Compound	Symmetry	Case	Method	Barrier to splitting gaseous H2 by a learned potential, which relaxed the structures [eV]	Barrier to splitting adsorbed H2 by a learned potential, which relaxed the structures [eV]
Sc3Cu4Ge4	Immm	(121) surface	PET-MAD (on structures that it relaxed, not DFT)	0.31	0.54